surface-fluorinated bixbyite In2O3(111) (F coverage: 3.4 atoms/nm²), top In atom (originally bonded to 3 O and 3 F) carrying 2 OCH3 (the surface has 2 F fewer), 1.78 nm² supercell / r2SCAN+rVV10 / Bader charge of the In atom: 1.98 e / total Bader charge of the ligands: -1.31 e / outward displacement of the In atom: 0.05 Å / length of the In atom's shortest bond to the surface: 2.12 Å / number of the In atom's remaining bonds to the surface: 4